First-principles data

We ran r²SCAN shifted to the HSE06 gap on PbHfGeO5 (space group C2/c) and found that its photon energy hν at the 1 per micron onset of direct absorption is 4.68 eV, its calculated absorption onset relative to the band gap is 0.36 eV, its photon energy hν at the 10 per micron onset of direct absorption is 5.24 eV, its α_direct at λ = 589 nm is 0.00 per μm and its ideal solar conversion efficiency of a 0.5 micron thick PV cell without phonon-assisted absorption is 0.0 %. We ran r2SCAN meta-GGA on La2Mg16Ag (space group R3m) and found that its plasma frequency is 2.92 eV, its Fermi velocity v_F (rms) is 3.91 ×10⁵ m/s, its product of resistivity and mean free path is 24.7 ×10⁻¹⁶ Ω m², its smallest principal plasma frequency is 2.70 eV, its maximum plasma energy ħω_p is 3.33 eV and its ρ_0λ along the best axis is 19.5 ×10⁻¹⁶ Ω m².